Computed values

compound  symmetry  system  method  remark  solute–vacancy binding energy (positive = attractive) [eV]
Mo₃Al  Pm3̄n  Y diffusion by exchange with a vacancy, substitutional on the Mo site, paired with V_Mo  RPBE on r2SCAN geometries  not checked against measurements  1.65
ZrSi2  Cmcm  Sn migration by the vacancy mechanism, on Si's site, paired with a vacancy of Si, axes c < a < b  PBEsol on r2SCAN geometries  not checked against measurements  0.03
palladium silicide  P6̄2m  Ni diffusion by exchange with a vacancy, substitutional on the Pd site, paired with V_Pd  RPBE on r2SCAN geometries  not checked against measurements  0.05
molybdenum monocarbide  P6̄m2  Sn diffusion by exchange with a vacancy, substitutional on the C site, paired with V_C  RPBE on r2SCAN geometries  not checked against measurements  0.37
hafnium carbide  Fm3̄m  Zn diffusion by exchange with a vacancy, substitutional on the C site, paired with V_C  DFT-r2SCAN  not checked against measurements  0.13
niobium diboride  P6/mmm  Zn diffusion by exchange with a vacancy, substitutional on the Nb site, paired with V_Nb  optB86b-vdW on r2SCAN geometries  not checked against measurements  0.05
rhodium aluminide  Pm3̄m  Au diffusion by exchange with a vacancy, substitutional on the Rh site, paired with V_Rh  optB86b-vdW on r2SCAN geometries  not checked against measurements  0.37
Ti₂AlC  P6₃/mmc  Pt diffusion by exchange with a vacancy, substitutional on the Al site, paired with V_Al  PBEsol on r2SCAN geometries  not checked against measurements  0.23
titanium silicon carbide  P6₃/mmc  Ag diffusion by exchange with a vacancy, substitutional on the Si site, paired with V_Si  optB86b-vdW on r2SCAN geometries  not checked against measurements  -0.03
IrAl  Pm3̄m  Au diffusion by exchange with a vacancy, substitutional on the Al site, paired with V_Al  DFT-r2SCAN  not checked against measurements; the ideal crystal is unstable in this method; may not be converged with the cell's size  -0.23
Ta2AlC  P63/mmc  Be migration by the vacancy mechanism, on Al's site, paired with a vacancy of Al  optB86b-vdW on r2SCAN geometries  not checked against measurements  -0.06
Ru₂Al₃  I4/mmm  Ta diffusion by exchange with a vacancy, substitutional on the Al site, paired with V_Al  DFT-r2SCAN  not checked against measurements; a lower, disordered structure isn't counted  0.07
TiN  Fm-3m  La migration by the vacancy mechanism, on Ti's site, paired with a vacancy of Ti  RPBE on r2SCAN geometries  not checked against measurements  0.23
niobium carbide  Fm3̄m  Au diffusion by exchange with a vacancy, substitutional on the C site, paired with V_C  PBEsol on r2SCAN geometries  not checked against measurements; the ideal crystal is unstable in this method  0.01
tungsten carbide  P6̄m2  Be diffusion by exchange with a vacancy, substitutional on the C site, paired with V_C  optB86b-vdW on r2SCAN geometries  not checked against measurements  0.37
OsAl  Pm-3m  Ca migration by the vacancy mechanism, on Al's site, paired with a vacancy of Al  RPBE on r2SCAN geometries  not checked against measurements; in the lowest pair an atom of Os has filled the Al vacancy and left its own site empty  0.78
Ti₂CN  I4₁/amd  Sn diffusion by exchange with a vacancy, ordered alloy, substitutional on the Ti site, paired with a Ti vacancy  PBEsol on r2SCAN geometries  not checked against measurements  0.30
molybdenum mononitride  Pnma  Pt diffusion by exchange with a vacancy, substituting for Mo, with an Mo vacancy partner, cell setting b < c < a  DFT-r2SCAN  not checked against measurements; the perfect host can distort, which makes this less sure; a structure wasn't relaxed in its final electronic state  0.92
titanium disilicide  Fddd  Y diffusion by exchange with a vacancy, substituting for Ti, as a complex with a vacant Ti site, axes ordered a < b < c  PBEsol on r2SCAN geometries  not checked against measurements  0.19
divanadium nitride  P3̄1m  Ga diffusion by exchange with a vacancy, on the V sublattice, in a pair with one V vacancy  optB86b-vdW on r2SCAN geometries  not checked against measurements  0.47
RuSi  Pm-3m  Os migration by the vacancy mechanism, starting from Os on Si's site and a vacancy of Si, whose lowest pair has Os moved to Ru's site  RPBE on r2SCAN geometries  not checked against measurements; may not be converged with the cell's size; the host rearranges differently round the pair and the lone vacancy  0.59
NbAl3  I4/mmm  Ca migration by the vacancy mechanism, on Al's site, paired with a vacancy of Al  optB86b-vdW on r2SCAN geometries  not checked against measurements  0.04
trinickel silicide  Pm3̄m  Sn diffusion by exchange with a vacancy, begun from Sn on an Ni site and an Ni vacancy, lowest pair configuration with Sn relocated to an Si site  optB86b-vdW on r2SCAN geometries  not checked against measurements; the host rearranges differently round the pair and the lone vacancy  0.63
titanium diboride  P6/mmm  Nb diffusion by exchange with a vacancy, substitutional on the Ti site, paired with V_Ti  RPBE on r2SCAN geometries  not checked against measurements; may not be converged with the cell's size  0.25
Nb₄N₃  I4/mmm  Ca diffusion by exchange with a vacancy, substitutional on the Nb site, paired with V_Nb  PBEsol on r2SCAN geometries  not checked against measurements  0.03